Calculated properties

When Li14MnCuO9 (space group P3) (+2% biaxial strain in the (0001) plane) is calculated with hybrid DFT (HSE06), the magnetization M is 0.24 μB per atom. We ran DFT (r2SCAN) on ScTi2As (space group Cmcm) and found that its magnetization M is 0.40 μB per atom.